Computed values

With Boltzmann transport at a constant relaxation time (r²SCAN's bands fitted to HSE06's, with spin-orbit coupling), we obtain for orthorhombic InSbSe (Pnma) (temperature: 600, bands: hse06, doping: 19) a thermoelectric power from the band structure alone for 10¹⁹ electrons/cm³ at 600 K of -378 μV/K, a conductivity effective mass m*c for 10¹⁹ cm⁻³ n-type doping at 600 K of 0.40 mₑ, a Nv*K* (n-type, 10¹⁹ cm⁻³, 600 K) of 3.6, an n-type PF_max (600 K, τ = 10 fs) of 30.1 μW/(cm K²), a doping-optimised n-type power factor along the most favourable axis at 600 K for a 10 fs scattering time of 42.2 μW/(cm K²) and a ratio of the maximum n-type power factor along the best axis to the worst-axis power factor at the same carrier concentration and 600 K of 2.1.

Calculations on PdSeS (P212121) (temperature: 600, bands: hse06, doping: 19) with Boltzmann transport at a constant relaxation time (r²SCAN's bands fitted to HSE06's, with spin-orbit coupling) yield a thermoelectric power from the band structure alone for 10¹⁹ electrons/cm³ at 600 K of -407 μV/K, a conductivity effective mass m*c for 10¹⁹ cm⁻³ n-type doping at 600 K of 0.53 mₑ, a Nv*K* (n-type, 10¹⁹ cm⁻³, 600 K) of 3.4, an n-type PF_max (600 K, τ = 10 fs) of 28.0 μW/(cm K²), a doping-optimised n-type power factor along the most favourable axis at 600 K for a 10 fs scattering time of 50.5 μW/(cm K²) and a ratio of the maximum n-type power factor along the best axis to the worst-axis power factor at the same carrier concentration and 600 K of 5.8.

Calculations on tetradymite (Bi2Te2S) (R-3m) (temperature: 600, bands: hse06, doping: 19) with Boltzmann transport at a constant relaxation time (r²SCAN's bands fitted to HSE06's, with spin-orbit coupling) yield a thermoelectric power from the band structure alone for 10¹⁹ electrons/cm³ at 600 K of -173 μV/K, a conductivity effective mass m*c for 10¹⁹ cm⁻³ n-type doping at 600 K of 0.16 mₑ, a Nv*K* (n-type, 10¹⁹ cm⁻³, 600 K) of 1.4, an n-type PF_max (600 K, τ = 10 fs) of 6.8 μW/(cm K²), a doping-optimised n-type power factor along the most favourable axis at 600 K for a 10 fs scattering time of 10.1 μW/(cm K²) and a ratio of the maximum n-type power factor along the best axis to the worst-axis power factor at the same carrier concentration and 600 K of 36.2.

Calculations on Lu3Au3Sb4 (I-43d) (temperature: 600, doping: 19) with a constant relaxation time in r²SCAN yield a thermoelectric power from the band structure alone for 10¹⁹ electrons/cm³ at 600 K of -384 μV/K and a thermoelectric power from the band structure alone for 10¹⁹ holes/cm³ at 600 K of 531 μV/K.